Simulation summary

formula; space group; functional; Fermi-level DOS projected onto Te 5s orbitals (per eV per Te atom); Fermi-level DOS projected onto Te 5p orbitals (per eV per Te atom)
monoclinic La6Sn2BiTe3; C2/m, No. 12; r2SCAN+rVV10; 0.002; 0.043